DFT results

Within r²SCAN, V₂Mo₂Al₃ (R3̄m, rhombohedral) is found to have an E_above_hull of 83 meV/atom.
Co₃Pd (I4/mmm, tetragonal) was studied in r2SCAN+SOC, where its Pd orbital moment for magnetization along the c axis equals 0.022 μ_B and its orbital magnetic moment of palladium with spins along the a axis equals 0.025 μ_B.
Within r²SCAN, Si₃Ge with an a-AlO₀.₆N₀.₆ overlayer (remark: a learned potential made the glass; this method failed its lab check) is found to have a density of the dielectric of 3.007 g/cm³ and an insulator's high-frequency relative permittivity ε∞ of 3.534.
Fr₂YbAgF₆ (Fm3̄m, cubic) was studied in r²SCAN, where its mass density equals 7.09 g/cm³.
The 197Au Mössbauer resonance in NaAuTe (P6₃/mmc, hexagonal) was studied in r2SCAN+rVV10, where its ΔEQ(Au) equals 3.49 mm/s, its Vzz(Au) equals 32.9 ×10²¹ V/m² and its η of the EFG at Au equals 0.00.
Within r²SCAN, Y₂HfIr₄Ge₃ (P4̄m2, tetragonal) is found to have a Vzz(Hf) of 3.46 ×10²¹ V/m², a magnitude of the Hf quadrupole coupling constant of 282 MHz and a highest nuclear quadrupole resonance frequency of hafnium of 60.3 MHz.
A W_Sb center in LiSbF₆ (R3̄, rhombohedral) (under the most favorable growth conditions for the defect) was studied in r2SCAN with HSE06 band edges (remark: further charges may be stable), where its formation energy E_f of the defect with charge +1 for a Fermi level at the top of the valence band equals -5.00 eV and its formation energy E_f of the defect with charge 0 for a Fermi level at the top of the valence band equals 0.42 eV.
Within r2SCAN with HSE06 band edges, a La_Ba center in BaLa₂In₂O₇ (P4₂/mnm, tetragonal) (under the most favorable growth conditions for the defect) is found to have a midgap formation energy of 0.14 eV.
Within r2SCAN+SOC, ScMnPdPt (Pmmm, orthorhombic) is found to have an orbital magnetic moment of manganese with spins along the a axis of 0.018 μ_B and a μ_orb of Mn (spins ∥ b) of 0.015 μ_B.
Within r²SCAN, the 193Ir Mössbauer resonance in Mg₈Ir₂Zn (C2/m, monoclinic) is found to have a ΔEQ(Ir) of -1.18 mm/s, a Vzz(Ir) of -7.65 ×10²¹ V/m² and a η of the EFG at Ir of 0.05.
RbPo (Pbam, orthorhombic) was studied in r2SCAN+rVV10 shifted to the HSE06 gap, where its α at 589 nm (direct transitions only) equals 44 per μm.
Within r²SCAN, Ce₃Ir₂B₂N₃ (I4/mmm, tetragonal) is found to have an orbital-resolved DOS at EF for Ce 5d (eV⁻¹ per Ce atom) of 0.21, an orbital-resolved DOS at EF for Ce 4f (eV⁻¹ per Ce atom) of 1.25, an orbital-resolved DOS at EF for Ir 5d (eV⁻¹ per Ir atom) of 0.28, an orbital-resolved DOS at EF for B 2p (eV⁻¹ per B atom) of 0.099 and an orbital-resolved DOS at EF for N 2p (eV⁻¹ per N atom) of 0.035.
Within r²SCAN, ScIrCuSi₂ (I4̄m2, tetragonal) is found to have a Vzz(Ir) of -10.4 ×10²¹ V/m² and a η of the EFG at Ir of 0.00.
The 193Ir Mössbauer resonance in GdIrGe₂ (Immm, orthorhombic) was studied in r²SCAN, where its ΔEQ(Ir) equals -2.74 mm/s and its Vzz(Ir) equals -16.0 ×10²¹ V/m².
An Al_Ge center in TiGeO₄ (Cmmm, orthorhombic) (under the most favorable growth conditions for the defect) was studied in r2SCAN with HSE06 band edges, where its midgap formation energy equals 0.59 eV.
Cd2UOsO8 (Cmmm) was studied in r²SCAN, where its Vzz(Os) equals 6.74 ×10²¹ V/m², its η of the EFG at Os equals 0.51, its magnitude of the Os quadrupole coupling constant equals 140 MHz and its highest nuclear quadrupole resonance frequency of osmium equals 73.1 MHz.